Computed values

formula  space group  case  theory  specific surface energy [J m-2]
orthorhombic WP₂  Cmc2₁  (010) slab, 16.8 Å film  PET-MAD-S 1.6 (machine-learned potential)  1.38